Calculated properties

We ran r²SCAN+U shifted to the HSE06 gap on NaFeV2O7 (space group C2) and found that its optical absorption edge at 1 μm⁻¹ (direct transitions only) is 3.82 eV, its calculated onset–gap separation (E$_{onset}$ − E$_{gap}$) is 0.10 eV, its optical absorption edge at 10 μm⁻¹ (direct transitions only) is 4.00 eV, its optical absorption coefficient for vertical transitions at a wavelength of 589 nm is 0.00 per μm and its photovoltaic efficiency limit of a 0.5 μm film from direct optical transitions is 0.2 %.